Computed values

## monoclinic ordered In0.5Ga0.5AlO3 [Cm], V_Al× (site 2 of 2), calculated in a cell of 30 atoms
LDA results
computed widest DOS gap near the Fermi level E_F: 2.491 eV
computed energy separation between the highest filled and lowest empty states: 0.000 eV

## α-CuAgPO4, V_Cu×, calculated in a cell of 28 atoms
PBE0 results
remark: doubtful: the cells may be in different spin or electronic states, so their differences needn't come from the stated change
computed widest DOS gap near the Fermi level E_F: 1.493 eV